{"compound": "ordered In₀.₇₅Ga₁.₂₅NAs", "space_group": "P3m1", "method": "SevenNet-0 (machine-learned potential)", "polycrystalline shear modulus in the Voigt-Reuss-Hill approximation [GPa]": 9.43, "Young's modulus E in the Hill approximation [GPa]": 26.78, "C11 [GPa]": 64.03, "C12 [GPa]": 51.26, "C13 [GPa]": 47.92, "C33 [GPa]": 80.39}
{"compound": "K₂HgCl₄", "space_group": "C2/m", "method": "DFT (PBEsol)", "polycrystalline shear modulus in the Voigt-Reuss-Hill approximation [GPa]": 8.39, "Young's modulus E in the Hill approximation [GPa]": 21.98, "ν_H": 0.310, "longitudinal sound velocity v_l (polycrystalline) [km/s]": 2.953, "v_t (polycrystal) [km/s]": 1.548}
{"compound": "ordered NbCu₂Al₀.₇₅Ga₀.₂₅", "space_group": "I4/mmm", "method": "PET-OMAD-S (machine-learned potential)", "polycrystalline shear modulus in the Voigt-Reuss-Hill approximation [GPa]": 51.75, "Young's modulus E in the Hill approximation [GPa]": 138.4, "maximum zone-centre phonon frequency ω_max of the modelled cell [cm-1]": 364.8, "mixing energy relative to NbCu₂Al and NbCu₂Ga in the P4/mmm structure [meV per atom]": -0.036, "ν_H": 0.337, "longitudinal sound velocity v_l (polycrystalline) [km/s]": 5.181}
{"compound": "NbCrW2Os12", "space_group": "P3m1", "method": "MACE-MPA-0 (machine-learned potential)", "polycrystalline shear modulus in the Voigt-Reuss-Hill approximation [GPa]": 199.4, "Young's modulus E in the Hill approximation [GPa]": 507.2, "maximum zone-centre phonon frequency ω_max of the modelled cell [cm-1]": 220.0, "mixing energy relative to NbWOs₆ and CrWOs₆ in the P-3m1 structure [meV per atom]": 11.62, "ν_H": 0.272, "longitudinal sound velocity v_l (polycrystalline) [km/s]": 5.673}